First-principles data

compound, symmetry, case, functional, result
W8Ti2ZrHf, P3m1, "substitutional niobium impurity at the titanium site (Nb_Ti) (next to 1 Hf, 3 Ti and 12 W), 16.7% Nb doping", PBE, DOS within ~0.4 eV of E_F 0.577 states/eV per atom
PtGeSb2Te5, P3m1, "substitutional tin impurity at the antimony site (Sn_Sb) (site 1 of 2), 12.5% Sn doping", rev-vdW-DF2, DOS within ~0.4 eV of E_F 0.504 states/eV per atom
Ta2F, Fmmm, "neutral vacant tantalum site (Va_Ta), cell size N_atoms = 36", r2SCAN, DOS within ~0.4 eV of E_F 0.557 states/eV per atom
Ga2FeHf6, P-62m, -, PBEsol, DOS within ~0.4 eV of E_F 0.986 states/eV per atom
ZrHf3C2N2, Pmm2, -, MS2, DOS within ~0.4 eV of E_F 0.194 states/eV per atom
TiNbSiGe, Pmmm, "substitutional tantalum impurity at the niobium site (Ta_Nb) (site 1 of 2), 12.5% Ta doping", PBE, DOS within ~0.4 eV of E_F 0.516 states/eV per atom
bcc Na, -, -, r2SCAN, DOS within ~0.4 eV of E_F 0.450 states/eV per atom
Mn2KAs2, I4/mmm, "substitutional copper impurity at the manganese site (Cu_Mn), 1 of 10 replaced", PBE, DOS within ~0.4 eV of E_F 0.564 states/eV per atom; spin polarization near the Fermi level 11.05 %; net spin magnetic moment per cell 2.338 μ_B; maximum local spin moment 3.147 μ_B